DFT results

ZnSr4Ba in #123, Al replacing Zn, 1/4 substitution
functional: BEEF-vdW
remark: doubtful: it includes the strain energy of another functional's geometry
ΔE_sub: 0.25 eV

Pt3FeY2Ge4 in #115, Pd replacing Pt (4-fold site), 1/12 substitution
functional: GGA-PBEsol
ΔE_sub: 0.31 eV

Fe2USi2 in #139, Mn replacing Fe, 1/10 substitution
functional: DFT-LDA
remark: doubtful: it includes the strain energy of another functional's geometry
ΔE_sub: 0.53 eV

Al5Ag4 in #12, Pb replacing Ag (next to 5 Ag and 7 Al), 1/12 substitution
functional: revTPSS
remark: doubtful: it includes the strain energy of another functional's geometry
ΔE_sub: 1.16 eV

La2CuO4 in Cmce, Bi substituting for Cu, 1 in 4
functional: r2SCAN+SOC
remark: doubtful: it includes the strain energy of another functional's geometry
ΔE_sub: 2.70 eV

ordered Si0.5Sn0.5 in #8, Bi replacing Sn (site 5 of 5), 1/15 substitution
functional: r²SCAN
remark: doubtful
ΔE_sub: 1.08 eV

ordered Sn0.375Ge0.625 in #8, Sb replacing Sn (site 3 of 3), 1/12 substitution
functional: DFT-LDA
remark: doubtful
ΔE_sub: 0.46 eV

ZrO2 in P42/nmc, Au substituting for Zr, 1 in 16
functional: TM
remark: doubtful: it includes the strain energy of another functional's geometry
ΔE_sub: 12.27 eV